| formula | symmetry | method | remark | result |
|---|---|---|---|---|
| InZrF5 | P21/c | r2SCAN | - | average Bader charge of In 0.94 e; average Bader charge of Zr 2.91 e; average Bader charge of F -0.77 e |
| Ca3Zn2 | P4_2/mnm, #136 | r2SCAN | - | hyperbolic window width 0.00 eV; interband ε_2 averaged over 800–2500 nm 51 |
| Pd2Pt2Sn | C2/m | r2SCAN | - | volume 16 Å³ per atom |
| Nb2CrCo3 | R-3m | r2SCAN | - | maximum spin moment within an atomic sphere 1.60 μ_B |
| RbLiHgS2 | I-4m2, #119 | r²SCAN+rVV10 | - | enthalpy of formation -1.0 eV atom⁻¹ |
| TlZnInS3 | P21/m | r²SCAN+rVV10 | - | volume 24 Å³ per atom |
| Ca4Pd3Zn | I4/mcm, #140 | r2SCAN | - | nearest-neighbour Pd–Zn distance 2.66 angstrom; nearest-neighbour Pd–Pd distance 2.83 angstrom; nearest-neighbour Ca–Pd distance 2.97 angstrom |
| Pa2O3Br4 | C2/m, #12 | r²SCAN+rVV10 | - | effective hole mass along a direction tilted 22° from the c axis 0.62 m_0; b-axis hole effective mass 1.6 m_0; effective mass of holes at an angle of 8° to [101] 2.1 m_0 |
| ScPd5Sn | P4/mmm | r2SCAN | - | worst-axis ρ_0λ 22.4 ×10⁻¹⁶ Ω m² |
| ordered CaGa0.5Al3.5 | P4mm, #99 | r2SCAN | - | average Bader volume of Ca 15.0 Å3; average Bader volume of Ga 32.5 Å3; average Bader volume of Al 20.0 Å3 |
| LaPt3B | P4mm, #99 | r2SCAN | - | La 5d PDOS per atom integrated over occupied states 2.0; centroid of the occupied La 5d PDOS (E_F = 0) -3.95 eV; La 4f PDOS per atom integrated over occupied states 0.3; centroid of the occupied La 4f PDOS (E_F = 0) -2.88 eV; Pt 5d PDOS per atom integrated over occupied states 8.9; centroid of the occupied Pt 5d PDOS (E_F = 0) -3.85 eV |
| InSnBi | R3m, #160 | r²SCAN+rVV10 | - | electronic density of states N(E_F) with SO coupling 0.45 per eV per atom |
| Y2RhPt3Ga4 | P-4m2, #115 | r2SCAN | - | worst-axis ρ_0λ 17.6 ×10⁻¹⁶ Ω m² |
| C22H18Br4O4 | C2/m, #12 | r²SCAN+rVV10 | - | electron effective mass m* 0.93 m_0 |
| PdAg | C2/m, #12 | r2SCAN | - | nearest-neighbour Pd–Pd distance 2.78 angstrom; nearest-neighbour Pd–Ag distance 2.81 angstrom |
| Mg4PtZn2 | R-3m | r2SCAN | - | enthalpy of formation -0.3 eV atom⁻¹ |
| TlFeF4 | C2/c, #15 | r²SCAN+U | - | elastic stiffness C11 65.4 GPa; elastic stiffness C12 19.3 GPa; elastic stiffness C13 34.7 GPa; elastic stiffness C22 60.5 GPa; elastic stiffness C23 29.8 GPa; elastic stiffness C33 47.1 GPa |
| K2ZnGe2O6 | C2221 | r2SCAN | - | K/G 2.10; longitudinal speed of sound 4.61 km s⁻¹; shear sound velocity 2.49 km s⁻¹; mean sound speed 2.77 km s⁻¹; θ_D 332 K; lower limit of lattice thermal conductivity 0.86 W/(m·K) |
| PtSO4 | P42/m | r2SCAN | - | electron effective mass in the ab plane 8.6 m_0; c-axis electron effective mass 4.9 m_0 |
| GdErCl6 | C2 | r²SCAN+rVV10 | - | effective hole mass for density of states calculations 1.5 m_0; hole effective density of states (Nv) at room temperature 4.6e+19 cm⁻³; E(VB) − E(VB−1) in the spin channel of the valence-band maximum 0.19 eV; ΔE to VB top of opposite spin 0.13 eV |
| La2(SeO4)3 | R-3c | r²SCAN shifted to the HSE06 gap | - | energy at which direct absorption first reaches 1 per micrometre 6.77 eV; calculated absorption threshold measured from the band-gap energy 0.26 eV; energy at which direct absorption first reaches 10 per micrometre 7.29 eV; coefficient of direct absorption for 589 nm light 0.00 per μm; ideal solar conversion efficiency of a 0.5 micron thick PV cell without phonon-assisted absorption 0.0 % |
| NaAg2Br4 | Imma | r²SCAN+rVV10 | - | color coordinate L* 28; a* -5; color parameter b* -9; C* (CIELAB color) 10 |
| MgMnF4 | Cmmm, #65 | r²SCAN+U | - | Mn 3d PDOS per atom integrated over occupied states 5.1; Mn 3d-band center vs. VBM (occupied states) -1.75 eV; F 2p PDOS per atom integrated over occupied states 5.8; F 2p-band center vs. VBM (occupied states) -4.53 eV |
| Y2IrPd3Ge4 | P4mm, #99 | r2SCAN | - | worst-axis ρ_0λ 39.5 ×10⁻¹⁶ Ω m² |
| NaCePd2In4 | Amm2, #38 | r2SCAN | - | enthalpy of formation -0.6 eV atom⁻¹ |
| Ag6In2Sn | P-1, #2 | r2SCAN | - | average Bader volume of Ag 18.8 Å3; average Bader volume of In 19.2 Å3; average Bader volume of Sn 21.4 Å3 |
| HfPt12In3 | P4/mmm, #123 | r2SCAN | - | DOS at the Fermi level 0.66 per eV per atom |
| Rb3PrTm2Te6 | C2/m, #12 | r²SCAN+rVV10 shifted to the HSE06 gap | - | refractive index at 589 nm normal to the ab plane 2.56; refractive index n along [010] at λ = 589 nm 2.85; refractive index n along [100] at λ = 589 nm 2.85 |
| Ti4C2SbSe | P-6m2, #187 | r2SCAN | - | average Bader charge of Ti 1.56 e; average Bader charge of C -2.08 e; average Bader charge of Sb -0.92 e; average Bader charge of Se -1.17 e |
| Ca3Cu7Zn2 | R-3m, #166 | r2SCAN | metallic, and in good metals electrons carry most of the heat | K/G 3.14; longitudinal speed of sound 4.40 km s⁻¹; shear sound velocity 2.08 km s⁻¹; mean sound speed 2.34 km s⁻¹; θ_D 275 K; lower limit of lattice thermal conductivity 0.74 W/(m·K) |
| Na2CdCl4 | Pbam, #55 | r2SCAN | - | E_g (r2SCAN, no SOC) 4.39 eV |
| Y9Al3O2 | P-3m1, #164 | r2SCAN | - | elastic stiffness C11 134 GPa; elastic stiffness C12 44.9 GPa; elastic stiffness C13 38.7 GPa; elastic stiffness C33 141 GPa; elastic stiffness C44 39.0 GPa; elastic stiffness C14 -7.2 GPa |